Computed values

DFT (r2SCAN) run on MgTiN2 (space group R-3m), (10-14) surface finished: surface energy σ = 1.21 J/m²
r²SCAN+rVV10 run on PdTe4 (space group P2/m) finished: enthalpy of formation = -0.18 eV/atom
r²SCAN+rVV10 run on YRhWO6 (space group P21/c) finished: density ρ = 7.47 g/cm^3, ΔE vs. competing phases = 0 meV/atom, cohesive energy = 6.44 eV/atom
r²SCAN+rVV10 run on AlTiSe3 (space group P63/mmc) (remark: the magnetic order is undecided) finished: magnetic moment = 0.20 μB per atom
DFT (r2SCAN) run on Ta3Fe3Co3ZnAl2 (space group Imm2) finished: magnetic moment = 0.00 μB per atom
DFT (r2SCAN) run on Co2Pd16Ge9 (space group Amm2) finished: enthalpy of formation = -0.43 eV/atom
DFT (r2SCAN) run on YCoSi2(013) surface (space group Immm), NM calculation finished: surface energy σ = 1.63 J/m²
DFT (r2SCAN) run on Ti2GeSi (space group P21/m) finished: average volume per atom = 15.3 Å³ per atom
hybrid DFT (HSE06) run on ScCrO2 (space group P2/c) finished: calculated bandgap energy = 0.28 eV
DFT (r2SCAN) run on La5Al12 (space group I-4m2) finished: average volume per atom = 24.3 Å³ per atom
r²SCAN+rVV10 run on NiCu2GeP4 (space group I-4) finished: average volume per atom = 17.3 Å³ per atom
spin-polarised G0W0 from HSE06 run on FeV(BO3)2 (space group R32) finished: separation between the conduction band edge and the lowest unoccupied d level in G₀W₀ starting from HSE06 = 0.00 eV
r²SCANh run on FePO4 (space group P-1) finished: enthalpy of formation = -2.21 eV/atom; vs measured: FePO4 (phase not stated): formation enthalpy -1297 kJ/mol
DFT (r2SCAN) run on BaZnSnSe4 (space group Fdd2) finished: enthalpy of formation = -1.16 eV/atom
DFT (r2SCAN) run on VOs2 (space group I41/amd), along: 0 0 1 finished: σ_ideal (tension ∥ c) = 33.7 GPa, strain at ultimate tensile strength (UTS) = 16 %
hybrid DFT (HSE06) run on Be3P2 (space group P42/nmc) finished: calculated minimum vertical gap between the valence and conduction bands = 1.41 eV
r²SCAN+U run on NaFe3Pt2O9 (space group R-3c) finished: shear modulus μ = 71 GPa, Young's modulus = 190 GPa
DFT (r2SCAN) run on Li5PS4Cl2(111) surface (space group Amm2) finished: surface energy σ = 0.32 J/m²
r²SCAN+U+rVV10 run on FeOBr (space group P3m1) finished: enthalpy of formation = -1.00 eV/atom
r²SCAN+U run on CdFe2SnO6 (space group Pbcm) finished: average volume per atom = 11.9 Å³ per atom
DFT (r2SCAN) run on ZnGa2TiO6 (space group C2) finished: magnetic moment = 0.00 μB per atom
G0W0 from r²SCAN run on Mn3Fe4F18 (space group I-43m), start: r²SCAN finished: QP gap Eg from r2SCAN-based G0W0 = 4.34 eV, G0W0/r2SCAN lowest spin-allowed direct bandgap = 4.35 eV, CBM exchange splitting ΔEex (G₀W₀/r²SCAN) = 2.89 eV, quasiparticle spin splitting of the VB edge in r²SCAN-based G_0W_0 = 0.84 eV
PET-OMat, harmonic, on a structure that the potential relaxed and DFT didn't run on SrMnGeO5 (space group C2/c) finished: wavenumber of the lowest-lying q = 0 optical phonon computed with an ML potential (negative for an unstable mode) = 61 1/cm, highest zone-centre mode wavenumber from an ML force field neglecting LO/TO splitting = 742 1/cm, lowest cell-doubling zone-boundary phonon frequency (MLIP, imaginary modes shown as negative) = 55 1/cm, largest imaginary phonon frequency from a machine-learning potential (given as negative, 0 if none) = 0 1/cm, upper limit of the phonon spectrum predicted by an ML potential = 746 1/cm, mean phonon frequency ⟨ω⟩ (MLIP) = 356 1/cm
DFT (r2SCAN) run on MnFe3PtB4 (space group P42mc) finished: maximum spin polarization of the current over all directions = 6 %, largest altermagnetic splitting between spin-up and spin-down bands = 0.77 eV, mean altermagnetic spin-splitting energy ⟨ΔE⟩ = 0.132 eV, energy of the lowest non-altermagnetic order relative to the lowest altermagnetic order = 11.5 meV per magnetic atom